Computed values

crystal; symmetry; system; theory; result
Ga4TeSe3; P21/m, monoclinic; As-on-Te substitution, 1 out of 4; HSE06+D3(BJ); "calculated widest DOS gap near the Fermi level E_F 1.146 eV; calculated energy gap between occupied and unoccupied states 0.000 eV"
GeSi4; I41/amd, tetragonal; -; DFT (PBEsol); formation enthalpy 0.01 eV atom⁻¹
Ba2SbTe5; I4mm; As substituting for Sb, 1 in 4; DFT (r2SCAN); DOS near E_F (about ±0.4 eV) 0.242 states/eV per atom
ZnBi2F12; -; O-on-F substitution (site 2 of 6) in a sheet, dopant: O, 8.33%; HISS; EA 7.19 eV